* sapphire (Al2O3), Cu(i) center, net spin moment: 0 μB for charge +1, 1 μB for charge 0: DD-r2SCAN (remark: one charge is never the lowest (negative U)) transition level ε(0/+1) measured from the VBM 8.89 eV, transition level ε(0/+1) measured down from the CBM 1.26 eV
* ordered Hf0.5Zr0.5O2 [#2], F(i) center, ordered alloy: G0W0@r2SCAN + r2SCAN relaxation energies (remark: a lower state may be missing; a charge may not be stable; the host's gap may be too narrow; the carriers probably lie mostly on the host's atoms; the guest may have taken a host atom's site; not converged with the cell's size; not checked against measurements) transition level ε(+2/+3) measured from the VBM 0.76 eV
* m-HfO2, Mg(Hf)–W(Hf), ground-state structure at each charge state q: DD-r2SCAN (remark: not checked against measurements) transition level ε(-2/-1) measured from the VBM 4.35 eV, linear pressure coefficient of ε(-1/-2) − E_VBM 25 meV/GPa, rate of change with pressure of E_C − E_T for the (-1/-2) level -17 meV/GPa
* α-Ga2O3, Au(i) center: HSE06 (remark: a lower state may be missing; spin-orbit coupling matters here, and is left out; less sure for a partly filled d or f shell; a charge may not be stable; the host's gap may be too narrow; the guest may have taken a host atom's site; this method missed its lab check) transition level ε(+2/+3) measured from the VBM 2.30 eV, transition level ε(+2/+3) measured down from the CBM 2.34 eV, transition level ε(+1/+2) measured from the VBM 2.50 eV, transition level ε(+1/+2) measured down from the CBM 2.13 eV
* ordered GeSe0.75S0.25 [#2], Rh(Ge) center, ordered alloy, Wyckoff position 2i with 1 S and 2 Se neighbors at an average distance of 2.53 Å: r2SCAN+rVV10 with HSE06 band edges (remark: less sure for a partly filled d or f shell; a lower state may be missing) transition level ε(0/+1) measured from the VBM 0.37 eV, transition level ε(0/+1) measured down from the CBM 1.09 eV, transition level ε(-1/0) measured from the VBM 0.74 eV, transition level ε(-1/0) measured down from the CBM 0.72 eV
* cubic O3SrTi, Mn(Sr) center: DD-RSH-CAM (remark: less sure for a partly filled d or f shell; the carriers may be the host's own; a charge may not be stable; this method missed its lab check) transition level ε(+1/+3) measured from the VBM 1.01 eV, transition level ε(+1/+3) measured down from the CBM 3.26 eV
* MgZn3Se4 [P-43m], Ta on Zn's site, an ordered alloy: HSE06 (remark: spin-orbit coupling matters here, and is left out; less sure for a partly filled d or f shell; the host's gap may be too narrow) transition level ε(+2/+3) measured from the VBM 0.51 eV, transition level ε(+2/+3) measured down from the CBM 2.13 eV, transition level ε(+1/+2) measured from the VBM 1.10 eV, transition level ε(+1/+2) measured down from the CBM 1.54 eV, transition level ε(0/+1) measured from the VBM 2.61 eV, transition level ε(0/+1) measured down from the CBM 0.03 eV
* bixbyite In2O3 [Ia-3], N on O's site, net spin 2 μB at charge +3 and 1 μB at charge +2: HISS (remark: this method missed its lab check) transition level ε(+2/+3) measured from the VBM 1.79 eV, transition level ε(+2/+3) measured down from the CBM 1.75 eV
* an extra Ag atom in amorphous SiOₓ with x = 1.5, mean over cells' lowest sites: HSE06 on r2SCAN geometries (remark: not checked against measurements; the glass is a bond-switching model; charge or spin leaves the guest in some cells) transition level ε(0/+1) measured from the VBM 2.00 eV, transition level ε(-1/0) measured from the VBM 2.68 eV
* zinc-blende GaP, v(Ga) center, net spin moment: 3 μB for charge 0, 2 μB for charge -1: HSE06 (remark: the spin is unsure) transition level ε(-1/0) measured from the VBM 0.52 eV, transition level ε(-1/0) measured down from the CBM 1.74 eV
* wurtzite BeO [P63mc], B on Be's site next to Li on Be's site, in its lowest form at each charge: r2SCAN (remark: the pair may not be bound; its two charges lie on unlike sites or axes; not checked against measurements) transition level ε(-2/0) measured from the VBM 7.16 eV, linear pressure coefficient of ε(0/-2) − E_VBM 30 meV/GPa, rate of change with pressure of E_C − E_T for the (0/-2) level 20 meV/GPa
* an extra W atom in amorphous Zr2Al2O7, mean over cells' lowest sites: r2SCAN+rVV10 on r2SCAN geometries (remark: not checked against measurements; a learned potential made the glass; an electronic state is unsure) transition level ε(0/+1) measured from the VBM 3.11 eV